DFT results

Tc3B4C [P-6m2] | LDA | absorption length at 58.4 nm (TDDFT): 5.1 nm | reflectance at a wavelength of 30.4 nm from time-dependent density functional theory: 0.56 % | reflectance at a wavelength of 58.4 nm from time-dependent density functional theory: 40.4 %